DFT results

interstitial Zn in Si-rich a-SiN:H (13 at.% H), q = +2, ensemble mean over amorphous models, lowest-energy site in each; r2SCAN meta-GGA (remark: this method missed its lab check; the glass is a bond-switching model); distance from Zn to its nearest atom: 1.77 Å
gallium(III) arsenide (GaAs) (F-43m), Zn substituting for Ga at the As core of a 90° Shockley partial, Burgers vector 1/6⟨112⟩, line along ⟨110⟩, glide plane (111), core structure: glide set, with the double-period reconstruction, one defect per 16.0 Å of line; r2SCAN meta-GGA; distance from Zn to its nearest atom (in the bulk, charge -1): 2.43 Å; Löwdin charge of Zn (in the bulk, charge -1): 1.26 e
Ru (P63/mmc), Zn on Ru's site at the prismatic ⟨a⟩ edge dislocation, Burgers vector 1/3⟨11-20⟩, line along [0001], glide plane (1-100), one defect per 8.5 Å of line; GGA-PBEsol; distance from Zn to its nearest atom (at the core): 2.61 Å; Löwdin charge of Zn (at the core): 0.97 e; distance of its best site from the core's centre: 1.6 Å; excess Voronoi volume of its best site in the clean core: 21.2 %
an extra Zn atom in phosphosilicate glass with one P to eight Si, charge +2, mean over cells' lowest sites; r2SCAN meta-GGA (remark: this method missed its lab check; the glass is a bond-switching model); distance from Zn to its nearest atom: 1.90 Å